[transition-state theory on ωB97M-V//r2SCAN+rVV10] amorphous SiO₂ film surface with an areal OH density of 4.1/nm², reaction O-H* + Ru(PhEt)(Et-chd) → O-Ru(PhEt)(Et-chd·H)* (Ru(PhEt)(Et-chd) = (1-ethyl-1,4-cyclohexadiene)(ethylbenzene)ruthenium) at a full inhibitor layer of (dimethylamino)trimethylsilane (bound by SiMe3(NMe2) + H* → SiC3H9* + C2H7N; 2.8 per nm²), 1.45 nm² periodic slab, gas held at 10 Pa (remark: not checked against measurements; a higher saddle may lie on the way; a spectator ligand has slipped on or left its metal; an unconfirmed saddle; crowded by its periodic images; one patch of a glass that a learned potential made; the product can fall back, so it assumes a further step that takes 1 s; the slab has a lower form; with estimated vibrations): log10 of the net rate per site in s⁻¹, ignoring competing reactions (150 °C) = -40.3, log10 of the net rate per site in s⁻¹, ignoring competing reactions (250 °C) = -35.8, log10 of the net rate per site in s⁻¹, ignoring competing reactions (350 °C) = -32.7
[LDA] polar Pca2₁ HfO₂ with cation-site Ta and anion-site N fractions of 3.12% and 1.56% respectively, cell and ions relaxed to zero stress, single Hf₃₁TaO₆₃N SQS cell (remark: not checked against measurements): Hill bulk modulus = 240 GPa, Hill shear modulus = 121 GPa